Calculated properties

* ScInO3 in R-3, (0001) surface, 19.1 Å film: LDA VBM depth below vacuum 6.5 eV
* chalcopyrite CuInS2(110) in I-42d, tetragonal, 3.9 Å thin film: PBE VBM depth below vacuum 5.2 eV; vs measured: CuInS2 (I-42d): ionisation energy 5.05 eV
* HfSn2S3Se3, 2D sheet: LAK (remark: doubtful) VBM depth below vacuum 6.4 eV
* W3S4Se2 in Cm, monoclinic, 2D sheet, 2-layer slab: optB88-vdW (remark: doubtful) VBM depth below vacuum 4.8 eV
* B3P2Sb in P3m1, (11-20) surface, 8.5 Å film: PBE VBM depth below vacuum 4.9 eV
* ferroelectric orthorhombic HfO2(100), 5.2 Å thin film: optB86b-vdW VBM depth below vacuum 7.6 eV
* α-GeTe(11-20), 8.3 Å thin film: PBEsol VBM depth below vacuum 4.6 eV
* HfSiO4 in P63mc, (10-10) surface, 5.1 Å film: PBEsol VBM depth below vacuum 7.7 eV
* BiSbBr6 in C2, monoclinic, 2D sheet, 2-layer slab: r2SCAN+D3(BJ) VBM depth below vacuum 6.9 eV
* ordered In0.5Al0.5Sb(11-20) in R3m, rhombohedral, 9.0 Å thin film: MS2 VBM depth below vacuum 4.9 eV
* RbC2N3(010) in Pbcm, orthorhombic, 9.8 Å thin film: PW91 VBM depth below vacuum 6.2 eV
* ordered Mg0.5Cd0.5S0.5Se0.5(11-20) in P3m1, trigonal, 4.2 Å thin film: HSE06@PBE VBM depth below vacuum 6.9 eV
* PbSe, (001)-oriented slab, ~9 Å thick, outermost Pb replaced by Ba: PBEsol VBM depth below vacuum 3.8 eV
* vacancy-ordered double perovskite Cs2PtBr6(110), 7.5 Å thin film: PBEsol VBM depth below vacuum 6.4 eV
* ScAlO3(11-20) in R3c, rhombohedral, 7.7 Å thin film: PBE VBM depth below vacuum 6.6 eV
* zinc blende Si0.5Ge0.5(110), 7.9 Å thick hydrogen-passivated film: PBE VBM depth below vacuum 4.6 eV